Calculated properties

We ran r2SCAN on PbZrMoO6 in No. 160 and found that its ρ_calc is 6.23 g cm⁻³, its decomposition energy ΔE_d (compound minus competing phases) is 164 meV/atom and its cohesive energy is 5.86 eV per atom.
We ran r2SCAN+rVV10 on RbPrO2 in No. 166 and found that its ρ_calc is 5.63 g cm⁻³ and its decomposition energy ΔE_d (compound minus competing phases) is -111 meV/atom.
We ran r2SCAN+rVV10 on HfTa4WGa4 in No. 83 and found that its ρ_calc is 13.84 g cm⁻³, its decomposition energy ΔE_d (compound minus competing phases) is 70 meV/atom, its cohesive energy is 6.35 eV per atom and its density of states at the Fermi level is 0.28 per eV per atom.
We ran r2SCAN on NaScIrH6 in No. 216 and found that its ρ_calc is 5.53 g cm⁻³, its decomposition energy ΔE_d (compound minus competing phases) is 44 meV/atom, its cohesive energy is 3.39 eV per atom and its density of states at the Fermi level is 0.21 per eV per atom.
When Y4ZrRu2N in No. 15 is calculated with r2SCAN, the ρ_calc is 6.48 g cm⁻³, the decomposition energy ΔE_d (compound minus competing phases) is 86 meV/atom, the cohesive energy is 5.67 eV per atom and the density of states at the Fermi level is 0.54 per eV per atom.
We ran r2SCAN on LuSn4 in No. 166 and found that its ρ_calc is 6.79 g cm⁻³, its cohesive energy is 3.58 eV per atom and its density of states at the Fermi level is 0.367 per eV per atom.
We ran r2SCAN on GaCr(BO3)2 in R-3 and found that its ρ_calc is 4.61 g cm⁻³, its decomposition energy ΔE_d (compound minus competing phases) is 1 meV/atom and its cohesive energy is 6.01 eV per atom.
When LaSb9As in No. 129 is calculated with r2SCAN+rVV10, the ρ_calc is 6.92 g cm⁻³, the decomposition energy ΔE_d (compound minus competing phases) is 78 meV/atom, the cohesive energy is 3.20 eV per atom and the density of states at the Fermi level is 0.46 per eV per atom.
When PdH (Fm-3m) is measured, the cohesive energy is 3.29 eV per atom. We ran r2SCAN on β-PdH and found that its ρ_calc is 10.33 g cm⁻³, its cohesive energy is 3.27 eV per atom and its density of states at the Fermi level is 0.225 per eV per atom.
We ran r2SCAN on WMn3B4 in No. 11 and found that its ρ_calc is 8.91 g cm⁻³, its decomposition energy ΔE_d (compound minus competing phases) is 24 meV/atom, its cohesive energy is 5.73 eV per atom and its density of states at the Fermi level is 0.23 per eV per atom.
In experiments on TaS3 (monoclinic, P21/m), the density is 6.2 g/cm³ (X-ray diffraction). We ran r2SCAN+rVV10 on TaS3 in No. 11 and found that its ρ_calc is 6.38 g cm⁻³, its decomposition energy ΔE_d (compound minus competing phases) is 46 meV/atom, its cohesive energy is 5.27 eV per atom and its density of states at the Fermi level is 0.23 per eV per atom.
We ran r2SCAN on La3Ge6N11 in No. 100 and found that its ρ_calc is 5.89 g cm⁻³, its decomposition energy ΔE_d (compound minus competing phases) is -31 meV/atom and its cohesive energy is 5.09 eV per atom.
When RuPtIn2 in Fm-3m is calculated with r2SCAN+rVV10, the ρ_calc is 12.99 g cm⁻³, the decomposition energy ΔE_d (compound minus competing phases) is 179 meV/atom, the cohesive energy is 4.79 eV per atom and the density of states at the Fermi level is 0.33 per eV per atom.
When CaHfO3 in No. 161 is calculated with r2SCAN, the ρ_calc is 6.81 g cm⁻³, the decomposition energy ΔE_d (compound minus competing phases) is 16 meV/atom and the cohesive energy is 7.03 eV per atom.
We ran PBEsol on CaGe2 in I41/amd and found that its ρ_calc is 4.48 g cm⁻³, its decomposition energy ΔE_d (compound minus competing phases) is 84 meV/atom and its density of states at the Fermi level is 0.34 per eV per atom.
We ran r2SCAN+rVV10 on Er3AsSeS in No. 44 and found that its ρ_calc is 8.66 g cm⁻³, its decomposition energy ΔE_d (compound minus competing phases) is 12 meV/atom and its density of states at the Fermi level is 0.36 per eV per atom.
We ran r2SCAN on Th2FeB10 in No. 55 and found that its ρ_calc is 7.90 g cm⁻³, its decomposition energy ΔE_d (compound minus competing phases) is -57 meV/atom, its cohesive energy is 6.63 eV per atom and its density of states at the Fermi level is 0.22 per eV per atom.
When Cd2InAsS2 in No. 36 is calculated with r2SCAN+rVV10, the ρ_calc is 5.07 g cm⁻³, the decomposition energy ΔE_d (compound minus competing phases) is 33 meV/atom and the cohesive energy is 3.03 eV per atom.
When Nd2Cd6S9 in No. 162 is calculated with r2SCAN, the ρ_calc is 4.63 g cm⁻³ and the decomposition energy ΔE_d (compound minus competing phases) is 52 meV/atom.
We ran r2SCAN on Ir3Ge2 in No. 164 and found that its ρ_calc is 15.65 g cm⁻³, its decomposition energy ΔE_d (compound minus competing phases) is 94 meV/atom, its cohesive energy is 6.00 eV per atom and its density of states at the Fermi level is 0.22 per eV per atom.
We ran r2SCAN on TlCuZn2As2S6 in I-42m and found that its ρ_calc is 4.67 g cm⁻³, its decomposition energy ΔE_d (compound minus competing phases) is 28 meV/atom and its cohesive energy is 3.20 eV per atom.
We ran r2SCAN on MgAl2Ta2O9 in Cc and found that its ρ_calc is 6.75 g cm⁻³, its decomposition energy ΔE_d (compound minus competing phases) is 61 meV/atom and its cohesive energy is 6.74 eV per atom.
In experiments on LiAsO3 (C2/c), the density is 3.66 g/cm³ (single crystal, pycnometry). When ilmenite-type LiAsO3 is calculated with r2SCAN+U, the ρ_calc is 4.54 g cm⁻³.
We ran r2SCAN on Ca2O in No. 225 and found that its ρ_calc is 2.97 g cm⁻³, its decomposition energy ΔE_d (compound minus competing phases) is 769 meV/atom and its cohesive energy is 3.71 eV per atom.
We ran r2SCAN+U on MnPtO4 in No. 10 and found that its ρ_calc is 8.61 g cm⁻³, its decomposition energy ΔE_d (compound minus competing phases) is 18 meV/atom and its density of states at the Fermi level is 0.19 per eV per atom.
We ran r2SCAN on Zr8S in No. 193 and found that its ρ_calc is 6.24 g cm⁻³, its decomposition energy ΔE_d (compound minus competing phases) is 218 meV/atom, its cohesive energy is 5.59 eV per atom and its density of states at the Fermi level is 0.95 per eV per atom.
We ran r2SCAN on RbBiO3 in No. 227 and found that its ρ_calc is 6.59 g cm⁻³, its decomposition energy ΔE_d (compound minus competing phases) is 32 meV/atom and its cohesive energy is 3.54 eV per atom.
When ZnBe4Te5 in No. 119 is calculated with r2SCAN+rVV10, the ρ_calc is 5.23 g cm⁻³, the decomposition energy ΔE_d (compound minus competing phases) is 12 meV/atom and the cohesive energy is 3.44 eV per atom.
We ran r2SCAN on HfTa2MoC4 in No. 166 and found that its ρ_calc is 12.66 g cm⁻³, its decomposition energy ΔE_d (compound minus competing phases) is 88 meV/atom, its cohesive energy is 7.88 eV per atom and its density of states at the Fermi level is 0.30 per eV per atom.
When Y2InH in P4/nmm is calculated with r2SCAN, the ρ_calc is 5.53 g cm⁻³, the decomposition energy ΔE_d (compound minus competing phases) is 89 meV/atom, the cohesive energy is 3.82 eV per atom and the density of states at the Fermi level is 0.49 per eV per atom.
We ran r2SCAN+rVV10 on C12H11BNF3 in No. 1 and found that its ρ_calc is 1.45 g cm⁻³, its decomposition energy ΔE_d (compound minus competing phases) is 439 meV/atom and its cohesive energy is 4.90 eV per atom.
When Yb2GaSi in No. 38 is calculated with PBEsol, the ρ_calc is 8.23 g cm⁻³, the decomposition energy ΔE_d (compound minus competing phases) is 28 meV/atom and the density of states at the Fermi level is 1.36 per eV per atom.